| formula | symmetry | functional | D_calc [g cm⁻³] | energy relative to the most stable decomposition products [meV/atom] |
|---|---|---|---|---|
| P2O2F4 | P21/m | r²SCAN+D4 | 2.33 | 48 |